Computed values

[RPBE//rev-vdW-DF2] the reaction MoF6* + H* → MoF5* + HF* on Si-terminated tetragonal MoSi2(112) precovered with 7.3 H per nm², 1.24 nm² cell (remark: a lower path, on which other bonds change too, may exist; the clean surface's value is doubtful; it binds differently on the clean surface): ΔETS relative to the clean surface (gas-phase reference for both) = 1.08 eV
[optB88-vdW//rev-vdW-DF2] the reaction CH3OH* → CH2OH* + H* on Mo(110) precovered with 10.7 F per nm², 1.12 nm² cell (remark: the same calculation in rev-vdW-DF2 missed its lab check on clean surfaces' barriers; the layer has a lower arrangement that the search missed; the barrier may be too high, as the path starts above the reactants' lowest state; counts from the reactant's rearranged layer; the top may be too high, as its layer is in a higher form than the reactant's): ΔETS relative to the clean surface (gas-phase reference for both) = 0.27 eV
[RPBE//rev-vdW-DF2] reaction Ru(C6H6)(chd)* → Ru(cyclo[CH2CHCHCHCHCH])(C6H6)* + H* on Ru(0001) precovered with 10.1 H per nm², 1.59 nm² cell, chd: 1,3-cyclohexadiene (remark: the search may have missed a lower arrangement of the layer): ΔETS relative to the clean surface (gas-phase reference for both) = 0.21 eV
[rev-vdW-DF2] RhCl(CO)2* → Rh(CO)2* + Cl* on Rh(111) precovered with 7.9 CO/nm², slab cell with a surface area of 1.01 nm² (remark: this method missed its lab check on clean surfaces' barriers; the barrier may be too high, as the path starts above the reactants' lowest state; the layer rearranges into a higher form than its reference, and a lower one may exist): ΔETS relative to the clean surface (gas-phase reference for both) = 1.58 eV
[r2SCAN+rVV10//rev-vdW-DF2] the reaction Ir(MeCp)(chd)* + O* → Ir(cyclo[C(CH2)CHCHCHCH])(chd)* + OH* on Ir(111) precovered with 7.4 O per nm², 1.61 nm² cell, chd: 1,3-cyclohexadiene (remark: the same calculation in rev-vdW-DF2 missed its lab check on clean surfaces' barriers; the clean surface's cell may differ in width): ΔETS relative to the clean surface (gas-phase reference for both) = 1.07 eV
[rev-vdW-DF2] reaction Cu(acac)2* → Cu(CH3C(O)CHC(CH2)O)(acac)* + H* on Al-terminated θ-CuAl2(001) precovered with 2.7 CH3CH(CH2)CH3 per nm², 1.83 nm² cell, acac: acetylacetonate (remark: this method missed its lab check on clean surfaces' barriers; the surface itself rearranges; the search may have missed a lower arrangement of the layer; the clean surface was searched harder than the layer): ΔETS relative to the clean surface (gas-phase reference for both) = 0.54 eV
[r2SCAN+rVV10//rev-vdW-DF2] the reaction Al(CH3CH(CH2)CH3)3* → Al(CH3CH(CH2)CH3)2* + CH3CH(CH2)CH3* on Al/Ni-terminated NiAl(110) precovered with 1.8 (Cp) per nm², 1.64 nm² cell (remark: the same calculation in rev-vdW-DF2 missed its lab check on clean surfaces' barriers; the saddle has no imaginary mode on a rigid slab; getting through the layer probably has a higher barrier; it binds differently on the clean surface): ΔETS relative to the clean surface (gas-phase reference for both) = 0.73 eV
[optB88-vdW//rev-vdW-DF2] reaction H2* → 2 H* on Ni/Si-terminated NiSi(111) precovered with 5.2 H per nm², slab cell with a surface area of 1.16 nm² (remark: the same calculation in rev-vdW-DF2 missed its lab check on clean surfaces' barriers; the layer rearranges into a higher form than its reference, and a lower one may exist; the search may have missed a lower arrangement of the layer; it binds differently on the clean surface): ΔETS relative to the clean surface (gas-phase reference for both) = 0.48 eV
[RPBE//rev-vdW-DF2] reaction SiH3CH3* → CH3* + SiH3* on Si-terminated IrSi(011) (axes b < a < c) precovered with 3.2 (Cp) per nm², slab cell with a surface area of 1.57 nm² (remark: only an estimate, as no saddle converged; the clean surface's cell may differ in width; it binds differently on the clean surface): ΔETS relative to the clean surface (gas-phase reference for both) = 1.50 eV
[r2SCAN+rVV10//rev-vdW-DF2] reaction Co(CO)3(NO)* → Co(CO)3* + NO* on Co/Si-terminated CoSi(100) precovered with 6.8 Cl per nm², slab cell with a surface area of 1.17 nm² (remark: the same calculation in rev-vdW-DF2 missed its lab check on clean surfaces' barriers; the surface itself rearranges; the layer rearranges into a higher form than its reference, and a lower one may exist; the slab's lower magnetic state isn't used; the clean surface's value is doubtful): ΔETS relative to the clean surface (gas-phase reference for both) = 2.06 eV